With r²SCAN+rVV10, we obtain for the reaction F* + H* → HF(g) (recombinative desorption) at facing atoms of two dimer rows (Si-F and Ge-H) on Si(001) 2×1 surface without co-adsorbates (2.36 nm² slab cell) (remark: a bare dimer is flat rather than buckled in some state) a zero-point energy correction to the activation energy of -0.09 eV.
With non-spin-polarized r²SCAN+rVV10//rev-vdW-DF2 in VASP, we obtain for 1,3-CHD* → cyclo[CH$_{2}$CHCHCHCHCH]* + H* on the Pt(111) surface (chd: 1,3-cyclohexadiene) (remark: the same calculation in rev-vdW-DF2 missed its lab check; these minima needn't be the lowest) an E$_{a}$ (forward, from the last local minimum before the TS) of 0.601 eV and a reverse activation energy relative to the adjacent product-side local minimum of 0.978 eV.
With RPBE//rev-vdW-DF2, we obtain for the reaction Rh(EtCp)(cod)* → Rh(cyclo[CH2CH2CHCHCH2CHCHCH])(EtCp)* + H* on Rh(111) precovered with 5.7 NH per nm² (1.57 nm² cell, cod: 1,5-cyclooctadiene) (remark: it binds differently on the clean surface) a change in transition-state energy from the clean surface, with both energies relative to the gas of 1.26 eV.
Calculations on V$_\text{O}$-Y$_\text{Zr}$ in zircon-type ZrSiO$_{4}$ (charge 0, spin 1/2, about Cs symmetry, nucleus: Zr with 8 O at 2.11 to 2.28 Å, 3.66 Å from the atom with the most spin) with HSE (remark: this charge is never the stable one; the isotropic part is numerically unsure by about 3 MHz; the isotropic part lacks core polarization) yield a zirconium-91 principal hyperfine coupling (smallest in magnitude) of -13.5 MHz, a ⁹¹Zr principal hyperfine coupling constant of intermediate magnitude of -13.7 MHz and an A(⁹¹Zr) principal value (largest in magnitude) of -20.5 MHz.